Calculated properties

Ca2MnAsO6 (P21/m)
functional: r²SCAN+U
electron density-of-states effective mass: 1.2 m_0
effective density of states in the conduction band at room temperature: 3.4e+19 cm^-3
E(next same-spin CB) − E(lowest CB): 0.09 eV
effective mass of a hole (m*h): 6.4 m_0
hole density-of-states effective mass: 6.3 m_0
300 K effective density of valence-band states NV: 4e+20 cm^-3

Li2MnIrO6 (C2)
functional: r²SCAN+U
electron density-of-states effective mass: 7.3 m_0
effective density of states in the conduction band at room temperature: 4.9e+20 cm^-3
E(next same-spin CB) − E(lowest CB): 0.21 eV
effective mass of a hole (m*h): 3.8 m_0
hole density-of-states effective mass: 7.1 m_0
300 K effective density of valence-band states NV: 4.7e+20 cm^-3